{"formula": "Ta((CH3)3CNH)N adsorbed on N-terminated ε-TaN(10-11)", "xc": "rev-vdW-DF2", "C-N bond length within the adsorbate [Å]": 1.50}